Calculated properties

Compound; Symmetry; Functional; Remark; Result
Al₆Ca₅O₁₄; Cmc2₁; r²SCAN; -; constant-volume specific heat (Cv, 298 K) 0.752 J g⁻¹ K⁻¹
BiGa₂AlB₄O₁₂; C2; r²SCAN; without LO-TO splitting; maximum zone-center phonon frequency (no LO-TO splitting) 1335 cm⁻¹